Computed values

Crystal  Symmetry  Method  Formation energy [eV per atom]
intermetallic Ti2In5  P4/mbm  r2SCAN  -0.25
Cu2CdB2O6  P2_1/c  r2SCAN  -1.69